InGaSb₂ (P3m1, No. 156), +2% uniaxial strain along [11-20] by PET-OMat-S (machine-learned potential) -> volume per atom 34 Å3/atom